Simulation summary

Q: What does HSE06 hybrid DFT give for orthorhombic CoGe2 (space group Cmce) (+1.5% isotropic strain within the (001) plane)?
A: The volume is 14 Å³/atom.